Pb₅STe₄ (I4/mmm, No. 139), pressure: 3 GPa by PBE => V/N 32 Å3/atom
TaMo (Pm-3m) by PBEsol => V/N 16 Å3/atom
MgCu₅O₆ (P3m1, No. 156) by PBE => V/N 12 Å3/atom
NbP (I4₁md, No. 109), pressure: 7.5 GPa by LAK => V/N 16 Å3/atom